Computed values

SnSe, sheet, +2.4% biaxial strain in its plane by SevenNet-0 (machine-learned potential) (remark: without LO-TO splitting) -> top optical phonon 158 cm-1
tetragonal IMgScSe₂ (space group I4̄m2) by PET-OMAD-S+D3(BJ) (machine-learned potential) (remark: without LO-TO splitting) -> top optical phonon 319 cm-1
Ni4GeSi3 (space group Pm) by PET-OMat-S (machine-learned potential) (remark: without LO-TO splitting) -> top optical phonon 393 cm-1
trigonal ordered In₀.₂₅Al₀.₇₅N (space group P3m1), biaxially strained by -0.5% in the (0001) plane by DFT (PBEsol) (remark: without LO-TO splitting) -> top optical phonon 812 cm-1
Cr3TaCN3 (space group P3m1), +0.8% uniaxial strain along [0001] by PET-MAD-S 1.6 (machine-learned potential) (remark: without LO-TO splitting) -> top optical phonon 713 cm-1
rhombohedral PbSi₆Sn (space group R3m) by PET-MAD-S 1.6 (machine-learned potential) (remark: without LO-TO splitting) -> top optical phonon 456 cm-1
orthorhombic Cd₇HgSe₆Te₂ (space group Amm2) by PET-OMAD-S (machine-learned potential) (remark: without LO-TO splitting) -> top optical phonon 187 cm-1
PdNiSi2 (space group Pmn21) by SevenNet-0 (machine-learned potential) (remark: doubtful: it relaxed to a cell whose proportions differ from the given one's by over 8%; without LO-TO splitting) -> top optical phonon 372 cm-1